Calculated properties

MACE-MPA-0 (machine-learned potential) gives SnP3 (space group Pmm2) (on the lattice of SnAs3) (remark: doubtful: it relaxed to a cell whose proportions differ from the given one's by over 8%; without LO-TO splitting) a highest-frequency Γ mode without LO–TO splitting of 336 cm-1.
HSE06 hybrid DFT predicts that Ta4SiC2Sb (space group P-6m2) has a calculated electronic band gap of 0.00 eV.
SevenNet-l3i5 (machine-learned potential) predicts that MgZn4Se2Te3 (space group R3m) (+1% uniaxial strain along [1-100]) has a strain energy per atom of 0.449 meV/atom and an axial stress under uniaxial loading (tensile positive) of 0.516 GPa.
rVV10 predicts that V2W2O11 (space group R-3m) has a frequency of the lowest Γ-point optical mode (negative values denote imaginary frequencies) of -461.9 cm-1.